compound & case & theory & remark & result \\
\hline
(0001)-oriented β-Si3N4 with a mixed surface termination of F (6.0 per nm²) and NH (6.0 per nm²) & reaction Si* + F* + Zn(C2H5)2(g) → Si(C2H5)* + ZnF(C2H5)(g) at a top Si atom (originally bonded to 3 N and 1 F), 1.50 nm² cell & HSE06-D3(BJ)//r2SCAN+rVV10 & not checked against measurements & ΔE of ligand uptake 0.34 eV \\
gas-phase dissociative ionization e⁻ + Ti(OMe)3(OSiMe3) → Ti(OMe)3 + OSiMe3⁺ (rearranged) + 2 e⁻ & - & PBE0-D3(BJ)//ωB97X-D3(BJ) & not checked against measurements & thermochemical threshold at 0 K 10.70 eV \\
reaction ScCp3* → ScCp2* + (Cp)* on Sc/Si-terminated ScSi(010) (axes c < a < b) & - & harmonic transition-state theory on rev-vdW-DF2 & this method missed its lab check on barriers; an adsorbate's ring lies on the surface, and has nearly left its metal; only an estimate, as no saddle converged & log₁₀ of the forward rate constant k_f (s⁻¹) at 200 °C 12.6; log₁₀ of the forward rate constant k_f (s⁻¹) at 300 °C 12.7; log₁₀ of the forward rate constant k_f (s⁻¹) at 400 °C 12.8 \\
otherwise clean AlAs(110) surface & reaction C(CH3)3* → H* + CH2C(CH3)2(g) (β-hydride elimination; the group's β H atom goes to the Al atom that bore the alkyl) at two bonded surface atoms (Al-C(CH3)3 and bare As), 1.36 nm² cell & r2SCAN+rVV10 & the saddle covers only part of the step & ZPE contribution to the activation energy -0.21 eV \\
(101)-oriented α-cristobalite SiO2 with a single-silanol surface concentration of 4.9 × 10¹⁴ cm⁻² & C atom (in a molecule with no bond to the surface; bonded to 3 H and N; one of 8 alike) of intact adsorbed Mo(NMe2)4, coverage 0.61 per nm² & PBEsol ΔSCF on r2SCAN+rVV10 geometries & not checked against measurements & ΔBE(C 1s) relative to C bonded to 3 H and N in vapor-phase Mo(NMe2)4 0.06 eV \\
amorphous In-Ga-O with In:Ga = 2:1 & O atom (bonded to 1 In and 2 Ga; 2.49 Å from the defect) at interstitial H (charge -1; as H on metal; nearest metals In at 1.8 Å, Ga at 2.5 Å, Ga at 2.8 Å, Ga at 2.9 Å and Ga at 3.0 Å) & HSE06 on r2SCAN geometries & such values missed their lab check; a learned potential made the glass; usually not the lowest form at this charge; includes a lasting rearrangement of the glass; the sign means little, as η is near 1 & C_Q (e²qQ/h) of ¹⁷O 4.92 MHz \\
amorphous In-Ga-Zn oxide (In:Ga:Zn = 1:4:1) & O atom (bonded to 1 In and 2 Ga; 2.99 Å from the defect) at interstitial H (charge +1; as a hydroxyl; nearest metals Ga at 2.4 Å, Ga at 2.4 Å, Ga at 2.8 Å, Zn at 3.0 Å and Ga at 3.1 Å) & HSE06 on r2SCAN geometries & such values missed their lab check; a learned potential made the glass & C_Q (e²qQ/h) of ¹⁷O 6.01 MHz \\
V_S + F near the interface of amorphous HfO2 on single-layer WS2 & 1.5 Å into the monolayer WS2 from interface 1 & HISS & one site in one model; not checked against measurements & energy gain on capture of a free F atom (positive if bound) without change of the charge state 0 4.04 eV; energy gain on capture of a free F atom (positive if bound) without change of the charge state -1 3.58 eV; atomic F binding energy (positive if bound), E_F at the VBM of single-layer WS2 5.18 eV; E_b (>0 bound, free F atom reference) at midgap E_F in ML WS2 4.11 eV \\